Formula  Space group  Case  Theory  Remark  Result
monoclinic hafnium dioxide  P2_1/c  H–Si defect pair (H_i–Si_Hf), most stable configuration of each charge state  r2SCAN meta-GGA  not checked against measurements  (+/-) transition level above the valence band 2.65 eV; rate of change with pressure of ET − EV for the (+1/-1) level 20 meV/GPa; shift per unit pressure of the (+1/-1) trap depth measured from the conduction band edge, EC − ET -14 meV/GPa
4-layer stack of InSe in AbbA BccB AbbA BccB stacking  -  stacking written from the bottom layer up, anion sites capitalized, field-effect doping with two symmetric gates, 300 K electronic temperature, no relaxation upon doping  DFT-LDA  not checked against measurements  layer-resolved carrier fraction (layer 1 from the bottom, ne = 0.3×10¹³ cm⁻²) 0.23; layer-resolved carrier fraction (layer 2 from the bottom, ne = 0.3×10¹³ cm⁻²) 0.28; layer-resolved carrier fraction (layer 3 from the bottom, ne = 0.3×10¹³ cm⁻²) 0.26; layer-resolved carrier fraction (layer 4 from the bottom, ne = 0.3×10¹³ cm⁻²) 0.23; layer-resolved carrier fraction (layer 1 from the bottom, ne = 1×10¹³ cm⁻²) 0.23; layer-resolved carrier fraction (layer 2 from the bottom, ne = 1×10¹³ cm⁻²) 0.28
non-crystalline HfO2 on top of a single WSe2 monolayer  -  Hf atom (bonded to 8 O at 2.06 to 2.31 Å; 5.6 Å into the amorphous HfO2 from the interface) in a stack  HSE06 ΔSCF on HSE06+D3(BJ) geometries  atoms' shifts narrowly missed their lab check; one small model of the interface; the frozen core made Hf's shifts 21% too large in test molecules  Hf 4f XPS peak shift towards higher binding energy from the average position inside the amorphous HfO2 0.44 eV
the gas-phase reaction AlH2(CH3CH(CH3)O) → AlH2(CH3) + CH3CHO  -  -  optB88-vdW//PBE0-D3(BJ)  the same calculation in ωB97M-V missed its lab check on main-group barriers; the saddle lies below the separated products  one-step enthalpy of activation, 298 K 139.8 kJ mol⁻¹